Computed values

formula & system & functional & remark & outward kinetic energy left to the GeH2 once it has escaped (estimated after a recoil of 5.391 eV) [eV] & outward kinetic energy left to the GeH2 once it has escaped (estimated after a recoil of 5.688 eV) [eV] & outward kinetic energy left to the GeH2 once it has escaped (estimated after a recoil of 6.355 eV) [eV] \\
\hline
(100) face of Si₀.₅Ge₀.₅, 2×1 reconstructed and covered with one hydrogen per dimer atom, after gaining 0.8 HF units per square nanometer & recoil ejection of GeH2 from the surface, kick along the outward normal to the group GeH2 as a whole, which has 1 Ge-Si and 1 Ge-Ge bonds to the surface and whose Ge lies 1.38 Å below the highest atom, 1.22 nm² cell at 0 K & r2SCAN molecular dynamics & not checked against measurements & 0.02 & 0.18 & 1.06 \\